First-principles data

CH$_3$CHCH$_2$ adsorbate on IrSi(011) with Si termination, indexed with axes b < a < c by rev-vdW-DF2 => shortest bond from adsorbate C to surface Si 1.88 Å, shortest bond from adsorbate C to surface Ir 2.21 Å, longest C-H bond length within the adsorbate 1.11 Å, longest C-C bond length within the adsorbate 1.54 Å
AlSb (F-43m), C on Sb's site, charge -1 by hybrid DFT (HSE06) => on-site force constant of C (in any direction) 13.2 eV/Å²
amorphous oxide of Ga and Zn in the atomic ratio 2:1, Ga atom (neighbours O at 1.86, 1.90 and 1.99 Å; H at 1.57 Å; nearest metal Ga at 3.06 Å; 1.57 Å from the defect) at an O vacancy holding two H (charge 0; as two H on metals; the missing O was bonded to 3 Ga; nearest metals Ga at 1.6 Å, Ga at 2.2 Å, Ga at 3.1 Å, Zn at 3.2 Å and Ga at 3.3 Å) by DFT (r2SCAN) (remark: such values missed their lab check; a learned potential made the glass) => quadrupole coupling C_Q of ⁷¹Ga -21.7 MHz, field-gradient asymmetry η 0.86
β-Si3N4 (P63/m), Hf migration by the interstitial mechanism, path: the lowest for long-range travel along one line, charge +2 by DFT-PBEsol (remark: the supercell may bias an open shell's anisotropy; not checked against measurements) => lowest principal value of the saddle's elastic dipole less the ground state's orientation average (positive if it expands the crystal) -6.5 eV, middle principal value of the saddle's elastic dipole less the ground state's orientation average (positive if it expands the crystal) -3.3 eV, highest principal value of the saddle's elastic dipole less the ground state's orientation average (positive if it expands the crystal) 5.9 eV
Ru(0001) (clean surface), reaction CCTBA → Co2(CO)6* + C6H10* (CCTBA = dicobalt hexacarbonyl tert-butylacetylene), 1.01 nm² cell by r²SCAN+rVV10 (remark: not checked against measurements; other bonds change too) => reaction energy (from the separated reactants to the adsorbed products, with the surface annealed) -7.45 eV
gaseous Pt(CO)2(OH2), name: aquadicarbonylplatinum by CCSD(T)//ωB97X-D3(BJ) (remark: not checked against measurements) => vertical ionization energy 8.90 eV, vertical electron affinity 0.30 eV, adiabatic electron affinity (the anion is in loosely held pieces) 1.22 eV, anion vertical detachment energy (the anion is in loosely held pieces) 1.27 eV
gas-phase electron-impact dissociative ionization GaCl$_2$(NH$_3$) + e⁻ → Cl⁺ + GaCl(NH$_3$) + 2e⁻ by ωB97M-V//ωB97X-D3(BJ) (remark: not checked against measurements) => thermochemical threshold energy at 0 K 15.49 eV
O adatom overlayer on Cu(111), 0.9 nm² cell by RPBE//rev-vdW-DF2 (remark: the surface itself rearranges) => mean formation energy per adsorbate (5.5 per nm², against O2(g)) -1.24 eV, mean formation energy per adsorbate (6.7 per nm², against O2(g)) -1.22 eV
Si(110) with H termination away from the reaction site, reaction NH3(g) → NH2* + H* (dissociative adsorption) at two bonded surface atoms (bare Si and bare Si), 1.25 nm² cell by r²SCAN+rVV10 => N-Si distance at the transition state (a bond that the reaction forms) 1.84 Å, H-Si distance at the transition state (a bond that the reaction forms) 1.81 Å, N-H distance at the transition state (a bond that the reaction breaks) 1.43 Å, lower bound on the transition state's imaginary frequency 1383 cm-1
gaseous Al2(C6H11O)2Cl4 in the saturated vapor over solid Al2(C6H11O)2Cl4 (C6H11O has SMILES [O-]C1CCCCC1), molecular crystal, space group P-1, 1 formula unit per primitive cell by r²SCAN-D4//rev-vdW-DF2 (remark: the same calculation in rev-vdW-DF2 missed its lab check on differences between like compounds; melting and decomposition are ignored; this method overstates metal-organics' vapor pressures, on average over tenfold) => mole fraction (at the temperature where the vapor pressure is 1 Torr) 1
gas-phase dissociation TaCl4(NC4H8)⁺ → TaCl4 + NC4H8⁺ (rearranged), ligand: pyrrolidino by ωB97M-V//ωB97X-D3(BJ) (remark: not checked against measurements) => dissociation energy at 0 K 0.09 eV
amorphous oxide of In and Zn in the atomic ratio 1:3, Zn atom (neighbours O at 1.90, 1.93 and 1.96 Å; nearest metal Zn at 2.83 Å; 2.27 Å from the defect) at an O vacancy (charge +2; the missing O was bonded to 1 In and 3 Zn; nearest metals Zn at 2.1 Å, In at 2.2 Å, Zn at 2.3 Å, Zn at 2.4 Å and In at 3.4 Å) by r²SCAN ΔSCF (remark: not checked against measurements; a learned potential made the glass; includes a lasting rearrangement of the glass; without the cell's charged background, about 0.2 eV higher per unit of positive charge) => core-level Zn 2p binding-energy shift (relative to its element's mean in the defect-free film) 0.53 eV
α-cristobalite-type SiO$_2$(101) with 4.9 CH$_3$/nm² attached to surface silicon atoms, C atom (in C4F6; bonded to 2 F and C, and to C of the surface) of reacted hexafluorobutadiene (turned into C5H3F6 (with CH3 from the slab, on Si)), coverage 0.61 per nm² by r²SCAN+rVV10 (remark: other products may be lower) => shortest bond length C-F 1.37 Å, longest bond length C-F 1.38 Å, bond length C-C 1.54 Å, bond length C-C (to the surface) 1.50 Å, height above the adsorbate-free surface's top heavy atom 0.6 Å
SiF$_3$N(CH$_3$)$_2$* → SiF$_2$N(CH$_3$)$_2$* + F* on C49 TiSi$_2$(021) (Si-terminated, a < c < b setting) by harmonic transition-state theory on optB88-vdW//rev-vdW-DF2 (remark: the same calculation in rev-vdW-DF2 missed its lab check on barriers; DFT didn't follow the whole path) => log10 of the forward rate constant in s⁻¹ (200 °C) 4.8, log10 of the forward rate constant in s⁻¹ (300 °C) 5.8, log10 of the forward rate constant in s⁻¹ (400 °C) 6.6, log10 of the backward rate constant in s⁻¹ (300 °C, per site at unit coverages) 5.0, log10 of the reaction probability per collision from the gas (300 °C) -6.2
bare TiN(100) slab, (diethylamino)trimethylsilane adsorbed, 1.16 nm² cell by r²SCAN+rVV10 => shortest distance from the molecule's H to the surface's Ti 2.38 Å, net Bader charge of the adsorbed molecule -0.08 e
oxygen vacancy in a stack of (010)-oriented monoclinic ZrO$_2$ between two TiN(001) electrodes, 4.6 Å from the electrode's outer plane at interface 1, in the monoclinic ZrO2, at a site bonded to 3 Zr, 9.2×10¹³ per cm² by DFT (r2SCAN) (remark: one site in one model; includes another atom's leaving its site) => number of Bader electrons that the electrode gains from the defect 0.44, shortest distance across the vacancy, Zr-Zr 4.27 Å